Computed values

- 2H-CdI₂ in P-3m1, isolated sheet, 3 layers: LDA ionization potential 6.34 eV
- YSO in Cmce, (110) facet, 5.1 Å film: LDA ionization potential 4.83 eV